formula	space group	system	method	midgap formation energy [eV]
tetragonal Cd2 Ge1 P4 Sn1	I-4	germanium vacancy (V(Ge)), in the growth that favours it most	r²SCAN with HSE06 band edges	1.54